compound	space group	case	measured	method	remark	calculated band gap Eg [eV]
orthorhombic Li5NI2	Immm	in the unit cell of Li5NBr2	-	DFT-r2SCAN	-	2.60
HfTi7N8O4	Imm2	-	-	DFT-HSE06	-	1.81
cubic Gd3SnS	Pm-3m	-	-	DFT (LDA)	-	0.00
rhombohedral BaB2O4 (barium metaborate)	R3c	+2% axial strain along [0001] at fixed cross-section	unstrained BaB2O4 (β, R3c): band gap = 6.2 eV	DFT-HSE06	-	6.52
tetragonal La2Ru3CoIn4	P-4m2	-	-	DFT-r2SCAN	-	0.00
hexagonal ZrRuSi	P-62m	under +3.6% shear between [1-100] and [0001]	unstrained ZrRuSi (Fe2P type, P-62m): band gap = 0 eV (a metal, no gap)	DFT (LDA)	-	0.00
rhombohedral La2GeCl2	R-3m	biaxially strained by +0.8% in the (0001) plane	-	PBEsol+D3(BJ)	-	0.39
Au7Ni2In2	C2/m	on the lattice of Au7Ag2In2	-	DFT-r2SCAN	-	0.00
trigonal Ge3Si8C	P3m1	-	-	DFT (LDA)	-	0.00
cubic BaCaRuBO6	F-43m	-	-	SCAN	not the ground state	0.28
monoclinic P4S9 (tetraphosphorus nonasulfide)	P21/c	+1% [100] uniaxial strain	-	HSE06+D3(BJ)	-	3.48
TaW2Ti4V2	C2/m	-	-	DFT-PBEsol	-	0.00